Calculated properties

DFT (LDA) run on CaAg₂GeS₄ (space group I222, #23) finished: atomic volume = 20.2 Å³ per atom
DFT-r2SCAN run on TiRu₂Ni₂Al₃ (space group Cm, #8) finished: length of lattice vector a = 5.755 Å, cell parameter along the b axis = 11.88 Å, c-axis lattice parameter = 3.021 Å
DFT-PBEsol run on Sr₂BiSbO₂Te₃ (space group Cm, #8) (remark: doubtful) finished: m_e* = 0.32 mₑ
HISS run on Ru₇Rh₅ (space group P3m1, #156), Fe(Rh) center (site 4 of 5), 20% Fe-doped (remark: doubtful: the cells may be in different spin or electronic states, so their differences needn't come from the stated change) finished: N(E) within ~0.4 eV of E_F = 0.611 states/eV per atom, degree of spin polarisation around E_F = 1.69 %, cell spin magnetic moment = 4.253 μ_B
M06-HF run on Hf₂SnS₄Se₂ (space group Cm, #8), neutral Seᵢ center, 27-atom host supercell finished: theoretical widest band gap in the vicinity of the Fermi level = 5.592 eV, theoretical gap between the highest occupied and lowest unoccupied levels = 5.592 eV
DFT-r2SCAN run on LaRuGe₃ (space group I4mm, #107), neutral Va(Ge) center (5-fold site), 25-atom host supercell finished: average outward movement of the atoms coordinating the defect site = 0.013 Å, maximum atomic displacement in the host lattice = 0.073 Å
DFT-r2SCAN run on orthorhombic LaGaO₃, Pr(La) center, 1 of 8 replaced (remark: doubtful: it includes the strain energy of another functional's geometry) finished: energy of substitution = -0.03 eV
rev-vdW-DF2 run on NaBa₃P (space group P6₃/mmc, #194) finished: N(E) within ~0.4 eV of E_F = 1.081 states/eV per atom
DFT-HSE06 run on MnFe3PtPd (space group Pmm2) (remark: doubtful: it includes the strain energy of another functional's geometry) finished: formation energy per atom = -0.29 eV atom⁻¹
WC run on Ca₂YCu₄Ge₄ (space group C2/m, #12), Hf(Ca) center, 1 of 6 replaced (remark: doubtful: it includes the strain energy of another functional's geometry) finished: energy of substitution = -0.34 eV
MACE-MPA-0 (machine-learned potential) run on Pb₃CdSn₂Se₆ (space group P1, #1), Li(Pb) center (site 1 of 3), 1 of 6 replaced finished: energy of substitution = -0.83 eV
BEEF-vdW run on Ir2CoNi (space group I-4m2), (100) surface, 7.2 Å film finished: total magnetic moment per atom = 0.59 μB/atom
MACE-MPA-0 (machine-learned potential) run on K₂SrSnCl₆ (space group R3, #146), Na(K) center (site 2 of 2), 1 of 6 replaced finished: energy of substitution = 0.44 eV
DFT-PBEsol run on SnGe₂ (space group Pmm2, #25), neutral Fᵢ center, 24-atom host supercell finished: N(E) within ~0.4 eV of E_F = 0.139 states/eV per atom
DFT-HSE06 run on W₅Ag, film, in (010) orientation,, approx. thickness: 14 Å, orientation: {100} (parent cubic basis), substitution: Re for outermost W finished: N(E) within ~0.2 eV of E_F = 0.641 states/eV per atom
PET-MAD-S 1.6 (machine-learned potential) run on TaVB₃ (space group Cmcm, #63), (001) facet, 7.6 Å thick film finished: surface energy per unit area = 3.36 J m⁻²
DFT-r2SCAN run on PdNi3GeSi (space group P3m1), (11-20) surface, 5.9 Å film finished: theoretical energy gap = 0.00 eV
DFT-r2SCAN run on CaB₂S₄ (space group Cccm, #66), Na(Ca) center, 1 of 6 replaced finished: length of lattice vector a = 5.192 Å, cell parameter along the b axis = 9.868 Å, c-axis lattice parameter = 9.846 Å, average bond length at the dopant site (8 nearest neighbors) = 2.984 Å, atomic volume change ΔΩ/Ω_0 = -0.016 %
r2SCAN+rVV10 run on ordered CdSnP₁.₅As₀.₅ (space group C2, #5) finished: hole effective mass (harmonic mean over directions) = 0.119 mₑ
DFT-PBEsol run on MgPb₄S₂Se₃ (space group R3m, #160) finished: Hill shear modulus = 29.18 GPa, Hill Young's modulus E_H = 75.01 GPa, elastic constant C11 = 90.61 GPa, elastic constant C12 = 37.62 GPa, elastic constant C13 = 45.08 GPa, elastic constant C33 = 86.85 GPa
MGGAC run on Sb4STe5, neutral Sb-on-Te antisite (site 2 of 3) in a sheet, 40-atom cell (remark: doubtful) finished: work function φ = 5.10 eV
DFT-PBEsol run on Ba3Au4 (space group Immm), (010) surface, 11.7 Å film finished: work function φ = 2.72 eV
OFR2 run on W₂B (space group I4/mcm, #140), Pb(W) center, 25% Pb-doped finished: N(E) within ~0.4 eV of E_F = 0.467 states/eV per atom
r2SCAN+D3(BJ) run on TiTa₃O₆ (space group R3̄, #148), neutral Hᵢ center, 40-atom host supercell finished: cell spin magnetic moment = 1 μ_B, largest single-site spin moment (m_max) = 0.188 μ_B
r2SCAN+rVV10 run on TiCo₈ (space group I4/mmm, #139), neutral Va(Co) center (next to 11 Co and 1 Ti), Ti-rich environment, 27 atoms per supercell (remark: doubtful: it includes the strain energy of another functional's geometry) finished: E_f = 1.76 eV
vdW-DF3-opt1 run on CoNiAs (space group F4̄3m, #216), (110) facet, 9.5 Å thick film (remark: doubtful: it includes the strain energy of another functional's geometry) finished: surface energy per unit area = 1.59 J m⁻²
MS2 run on FeAl₃ (space group P4₂/mnm, #136), Os(Fe) center, 1 of 8 replaced finished: energy of substitution = -0.26 eV
PBEsol+DMFT run on BiMnSe₃ (space group P2₁/m, #11) finished: largest long-lived d-shell local moment in the paramagnetic state = 3.345 μ_B, largest unscreened (instantaneous) d-shell local moment = 3.563 μ_B
DFT-HSE06 run on BaZnSn₂ (space group Cmcm, #63), (001) facet, 9.5 Å thick film (remark: doubtful: it includes the strain energy of another functional's geometry) finished: surface energy per unit area = 0.57 J m⁻²
DFT-r2SCAN run on MgZn2 (space group C2/c), (001) surface, 9.6 Å film finished: work function φ = 3.82 eV
DFT (LDA) run on SrMg₂InGe (space group I4mm, #107), (100) facet, 6.8 Å thick film finished: N(E) within ~0.2 eV of E_F = 0.386 states/eV per atom
DFT-PBEsol run on ordered Hf₀.₅Ti₀.₅F₃ (space group Fm3̄m, #225), O(F) center, 1 of 24 replaced finished: N(E) within ~0.4 eV of E_F = 0.425 states/eV per atom, degree of spin polarisation around E_F = 97.63 %, cell spin magnetic moment = 7 μ_B, largest single-site spin moment (m_max) = 1.282 μ_B